First-principles data

PET-OMat-S (machine-learned potential) predicts that a neutral Ga vacancy (site 2 of 2) in β-Ga$_{2}$Se$_{3}$ (space group No. 9) (supercell of 30 atoms, under selenium-rich conditions) has an E$_{f}$ of 1.26 eV.
LDA gives rock-salt GdSb (remark: doubtful) a density of states N(E) averaged over approximately E$_{F}$ ± 0.2 eV of 0.182 states/eV per atom and a near-E$_{F}$ spin polarization of -2.07 %.
PBEsol predicts that the (110) surface plane of ordered Hf$_{0.5}$Ti$_{0.5}$Si$_{2}$ (space group No. 22) (8.5 Å thick film) has a surface formation energy of 2.38 J m⁻².
PBEsol predicts that the (110) surface plane of WMoGeSi$_{3}$ (space group No. 99) (9.1 Å thick film) has an E$_{vac}$ − E$_{F}$ of 4.40 eV.
LDA gives Y$_{4}$CaCdSe$_{8}$ (space group No. 216) a hole effective mass (harmonic mean over directions) of 0.469 m_e.
PBEsol gives the (11$\bar{2}$0) surface plane of PbSnSSe (space group No. 160) (8.4 Å thick film) a CBM depth below vacuum of 3.60 eV.
PBEsol gives an As-for-O substitution (1-fold site) in CSiO$_{4}$ (space group No. 109) (1/16 substitution) a substitutional energy of 7.33 eV.
PBE predicts that SnSi3Ge4 (space group P-43m) has a formation energy referenced to the F$\bar{4}$3m phases of SiGe and SnGe of 41.46 meV atom⁻¹.
PBEsol gives InBiGaAlSb$_{4}$ (space group No. 82) a ΔE$_{f}$ of 0.06 eV/atom.
PBEsol predicts that a neutral Al vacancy (next to 9 Al and 3 Ga) in ordered Ga$_{0.2}$Al$_{0.8}$ (space group No. 2) (35-atom supercell) has a density of states N(E) averaged over approximately E$_{F}$ ± 0.4 eV of 0.400 states/eV per atom.
PBEsol gives SiC$_{3}$ (space group No. 115) a G$_{VRH}$ of 262.9 GPa, a modulus of elasticity (Hill average) of 606.0 GPa, a ν$_{VRH}$ of 0.153, a polycrystalline longitudinal elastic wave velocity v$_{l}$ of 13.84 km/s, a polycrystalline shear wave velocity of 8.860 km/s and a θ$_{D}$^el of 1452 K.
PBE gives the (10-10) surface of HfNbAlC (space group P-3m1) (8.3 Å film) a density of states N(E) averaged over approximately E$_{F}$ ± 0.2 eV of 0.623 states/eV per atom.